Simulation summary

[r2SCAN meta-GGA] Ir self-diffusion along the coincidence interface of Ir(111) with N-terminated TiN(111), lattices matched 16:13 by surface cells, in-plane rotation 13.9°, TiN lattice strained to fit by 0.8% and 0.8% (remark: this method missed its lab check; an idealized interface): vacancy formation energy of Ir = 0.69 eV, Ir self-interstitial formation energy = 0.13 eV
[DFT (PBEsol)] Ir self-diffusion along the Σ7 (321)[-111] symmetric tilt grain boundary in fcc Ir (remark: the same calculation in r2SCAN missed its lab check): vacancy formation energy of Ir = 1.55 eV, Ir self-interstitial formation energy = 2.52 eV